r²SCAN gives a neutral N vacancy (next to 3 Ga and 1 Y) in YGa₆AlN₈ (P-42m) (32 atoms/cell) (remark: doubtful) a M_tot per cell of 0.499 Bohr magnetons and a largest local magnetic moment (spin contribution) of 0.105 Bohr magnetons.

GGA-PBEsol predicts that neutral antisite Te on the At sublattice (5-fold site) in Rb₂TeAt₆ (I4/m) (36 atoms/cell) has a M_tot per cell of 0.945 Bohr magnetons and a largest local magnetic moment (spin contribution) of 0.289 Bohr magnetons.

r²SCAN+D3(BJ)-ATM predicts that a S atom occupying a Cl lattice site (12-fold site) in Ba₂SrCl₆ (P-62m) (substituted fraction x = 1/36) has a M_tot per cell of 1 Bohr magnetons and a largest local magnetic moment (spin contribution) of 0.774 Bohr magnetons.

GGA-PBEsol gives a Ti atom occupying a Sc lattice site (4-fold site) in Sc₂ZnO₄ (R3m) (substituted fraction x = 1/8) a M_tot per cell of 1 Bohr magnetons and a largest local magnetic moment (spin contribution) of 0.592 Bohr magnetons.

TM predicts that the neutral Co self-interstitial in SrRhCoO₆ (P312) (27 atoms/cell) has a M_tot per cell of 3.114 Bohr magnetons and a largest local magnetic moment (spin contribution) of 0.390 Bohr magnetons.

mBEEF gives a Ge atom occupying a B lattice site (site 2 of 2) in BS₂ (P2₁/c) (substituted fraction x = 1/8) a M_tot per cell of 1 Bohr magnetons and a largest local magnetic moment (spin contribution) of 0.124 Bohr magnetons.

GGA-PBEsol gives a Ge atom occupying a Ga lattice site in LiAgGa₂S₄ (I-42m) (substituted fraction x = 1/8) (remark: doubtful) a M_tot per cell of 0.110 Bohr magnetons and a largest local magnetic moment (spin contribution) of 0.021 Bohr magnetons.

r²SCAN predicts that a Mn atom occupying a Ti lattice site in LiNbO3-type MgTiO₃ (R3c) (substituted fraction x = 1/8) has a M_tot per cell of 3 Bohr magnetons and a largest local magnetic moment (spin contribution) of 2.596 Bohr magnetons.

LDA gives a neutral As interstitial in In3GaAs4 (P-4m2) (32-atom cell) (remark: doubtful: the moment doesn't fit the electron count, so bands are partly filled on this k-mesh) a M_tot per cell of 0.703 Bohr magnetons and a largest local magnetic moment (spin contribution) of 0.202 Bohr magnetons.

GAM predicts that neutral antisite Sn on the Fe sublattice (next to 8 Fe and 3 Sn) in Fe₅Sn (P-3m1) (36 atoms/cell) (remark: doubtful) has a M_tot per cell of 74.54 Bohr magnetons.

GGA-PBEsol gives D03 Fe₃Ge (remark: doubtful) a M_tot per cell of 20.42 Bohr magnetons.

r²SCAN+rVV10 predicts that a Mo atom occupying a Cd lattice site in wurtzite CdSe (substituted fraction x = 1/18) (remark: doubtful) has a M_tot per cell of 0.250 Bohr magnetons and a largest local magnetic moment (spin contribution) of 0.196 Bohr magnetons.

Hartree-Fock gives a Ta atom occupying an Ag lattice site in chalcopyrite AgInTe₂ (12.5% Ta-doped) (remark: doubtful: the moment doesn't fit the electron count, so bands are partly filled on this k-mesh) a M_tot per cell of 1.75 Bohr magnetons and a largest local magnetic moment (spin contribution) of 1.503 Bohr magnetons.

PBEsol+SOC predicts that a Mo atom occupying a Si lattice site (site 3 of 3) in 6H-SiC (P6₃mc) (substituted fraction x = 1/24) (remark: doubtful: the moment doesn't fit the electron count, so bands are partly filled on this k-mesh) has a M_tot per cell of 0.929 Bohr magnetons, a largest local magnetic moment (spin contribution) of 0.680 Bohr magnetons and a maximum absolute site-resolved orbital moment m_orb of 0.019 Bohr magnetons.

HISS predicts that a Te atom occupying a S lattice site (next to 1 Cu, 1 Mn and 2 Zr) in CuMnZrS₄ (Imma) (substituted fraction x = 1/16) has a M_tot per cell of 16 Bohr magnetons and a largest local magnetic moment (spin contribution) of 4.423 Bohr magnetons.

r²SCAN-L gives a Ga atom occupying a Ge lattice site in SrAl₂Ge₂O₈ (P-3) (25% Ga-doped) a M_tot per cell of 1.002 Bohr magnetons and a largest local magnetic moment (spin contribution) of 0.339 Bohr magnetons.